Calculations on interstitial H near the interface of SiO2 on the polar faces of 4H-SiC (model 3) (5.0 Å into the 4H-SiC from interface 1, the Si face, (0001), of 4H-SiC against SiO2, bonded to 1 C + 1 Si at charge +1, bonded to 4 Si at charge -1) with HISS (remark: one site in one model; its depth differs with its charge; the same calculation in HSE06 missed its lab check) yield an effective correlation energy U for defect charge q = 0 of -1.52 eV. With B2GP-PLYP-D3(BJ)//ωB97X-D3(BJ), we obtain for the gas-phase dissociation GeH2(PMe3) → GeH2 + PMe3 (remark: not checked against measurements) a 0 K bond dissociation energy of 1.54 eV. Calculations on Au at the coincidence interface of Cu(111) with bcc Ta(110) (most stable site, one solute atom per 0.78 nm², matched at 14:10 surface cells, rotated by 10.2°, Ta strained by 3.1% and -2.7%) with DFT (r2SCAN) (remark: an idealized interface, with no sites tried inside the Ta) yield a closest Au-Cu separation at the solute atom of 2.56 Å, a closest Au-Ta separation at the solute atom of 2.70 Å, a Bader charge of the Au solute of -0.90 e and a V_Voronoi of the Au solute of 14.1 Å^3. Calculations on atomic boron adsorbed on RhAl(110) exposing both Al and Rh atoms with rev-vdW-DF2 yield a q_Bader(ads) of -0.04 e, a work function change upon adsorption at one adsorbate per 1.01 nm² of 0.02 eV and a highest harmonic vibrational frequency of the adsorbate of 596 1/cm. Calculations on a Ga atom (bonded to 4 O; 3.31 Å from the defect) at an O vacancy holding one H (charge +1; as H on metal; the missing O was bonded to 3 In and 1 Ga; nearest metals In at 2.2 Å, In at 2.3 Å, Zn at 2.8 Å, In at 2.8 Å and Ga at 3.3 Å) in a-In–Ga–Zn–O with cation ratio In:Ga:Zn = 4:1:1 with HSE06 on r2SCAN geometries (remark: such values missed their lab check; a learned potential made the glass; the sign means little, as η is near 1) yield a ⁷¹Ga quadrupole coupling C_Q (eQV_zz/h) of 18.7 MHz. With ωB97X-D3(BJ), we obtain for the RuCl4 + SiH3 → RuCl3 + SiH3Cl TS (abstraction, gas phase) (doublet reaction channel) an imaginary-mode wavenumber (magnitude) of 145 1/cm, a net Hirshfeld charge on the first reactant moiety of 0.02 e and a sum of atomic spin populations over the first reactant of 0.12. Calculations on the carbon-magnesium pair (C_{Al}–Mg_{Al}) in α-alumina (charge 0, C1 symmetry, local vibrational mode: the 3rd highest of 3, mostly of atoms other than the defect's C) with HSE06 at r2SCAN's lattice (remark: its lab check passed, but had no case like this) yield a harmonic frequency ω of 1082 1/cm. Calculations on hydrogen at an interstitial site (H_{i}) in 4H-silicon carbide (P6_3mc, #186) (spin-polarized, total moment 0 μB at charge state +1 and 1 μB at charge state 0) with HSE06 + one-dimensional multiphonon theory (remark: one charge is never the lowest (negative U); one vibration describes it poorly; from an extrapolated curve; other routes probably dominate; such values missed their lab check badly, and real capture can be far faster) yield an electron capture cross-section σn at 300 K via direct multiphonon emission, defect charge q = +1 before capture of 1.8e-15 cm², an electron capture cross-section σn at 150 K via direct multiphonon emission, defect charge q = +1 before capture of 3.3e-15 cm², an electron capture cross-section σn at 450 K via direct multiphonon emission, defect charge q = +1 before capture of 1.6e-15 cm², a nonradiative electron capture coefficient at 300 K, direct multiphonon emission, for a center initially in charge state +1 of 3.5e-08 cm³/s and an Ea of the electron capture cross section around 300 K, defect initially in charge state +1 of -0.02 eV.